With DFT-HSE06, we obtain for an As dangling bond (backed by one As, one Ga and one In) with added NH2 near the interface of Al2O3 on As-terminated In0.5Ga0.5As(001) (0.9 Å into the In0.5Ga0.5As from interface 1, the upper As-terminated (001) face of In0.5Ga0.5As against Al2O3) (remark: one site in one model; the site was built around H, so may be tight; a lower structure may be missing; the passivant also bonds to other atoms; its depth differs with its charge; not checked against measurements) an E_bind (gas-phase NH2 radical reference, >0 = bound), E_F at midgap of In0.5Ga0.5As of 2.72 eV and an E_bind (> 0 for bound) with respect to free NH2•, E_F at CBM(In0.5Ga0.5As) of 2.46 eV.
Calculations on a Ga dangling bond (backed by three N) with added NH2 near the interface of HfO2 on GaN(0001) (distance from interface 1 0.7 Å, within GaN, (0001) Ga-face in contact with HfO2) with DFT-HSE06 (remark: one site in one model; the site was built around H, so may be tight; a lower structure may be missing; the passivant also bonds to other atoms; its depth differs with its charge; not checked against measurements) yield a dissociation energy into the defect plus a free NH2 radical (positive if bound), charge 0 conserved of 4.18 eV, a binding energy (bound if positive) w.r.t. the free NH2 radical, p-type limit with E_F at the VBM of GaN of 2.92 eV, an E_bind (gas-phase NH2 radical reference, >0 = bound), E_F at midgap of GaN of 2.91 eV and an E_bind (> 0 for bound) with respect to free NH2•, E_F at CBM(GaN) of 4.18 eV.
Calculations on a Si dangling bond (backed by three Si) with added NH2 near the interface of nitrided SiO2 on Si(001) (at a depth of 1.4 Å in the Si from interface 1) with HISS (remark: one site in one model; the site was built around H, so may be tight; a lower structure may be missing; its depth differs with its charge; not checked against measurements) yield a dissociation energy into the defect plus a free NH2 radical (positive if bound), charge 0 conserved of 3.81 eV, a NH2 binding energy (positive = bound), free-radical reference, Fermi level at the top of the Si valence band of 3.78 eV, a NH2 binding energy vs. the free radical, positive when bound, E_F at Si mid-gap of 3.81 eV and a passivation energy relative to a free NH2 radical (positive for binding), E_F at the conduction-band edge of Si of 3.57 eV.